Calculated properties

gaseous HfCl3(StBu)⁻ (doublet, anion of: (tert-butanethiolato)trichlorohafnium) was studied in ωB97X-D3(BJ), where its largest Cl–Hf–S bond angle equals 123 degrees.